We ran TASK on an O vacancy whose neighbors include 2 N in place of 2 O, near the interface of a-HfO2 on a-In2O3 (d_int = 6.5 Å (in a-In2O3, from interface #1)) (remark: one site in one model; shallow levels aren't counted; involves a charge at which two N have bonded as N2 or its anion; the defect moves or rebonds away from this site; includes a wider rearrangement of the stack) and found that its stable charge state q at EF = EV (amorphous In2O3) is 6 e and its stable charge state at the CBM of amorphous In2O3 is 4 e.